Simulation summary

Mo2IrAg2Pt3 (Pmm2) was studied in DFT (r2SCAN), where its longest Pt–neighbour distance in the first coordination sphere equals 2.858 Å. Within MS2, CaScAl6 (P4/mmm) (+3% biaxial strain parallel to (001)) is found to have an electronic DOS in a window of about ±0.2 eV centered on the Fermi energy of 0.357 states/eV per atom.